When a neutral vacancy on the N sublattice (VN) in TaNbCN (#160) (28 atoms per supercell, pure elements as reference) is calculated with PET-OMat-S (machine-learned potential), the defect formation enthalpy ΔHf is 1.36 eV.